Ba2HfO4 in I4/mmm, on the lattice of Ba2GeO4 | rev-vdW-DF2 | calculated minimum direct band gap: 3.543 eV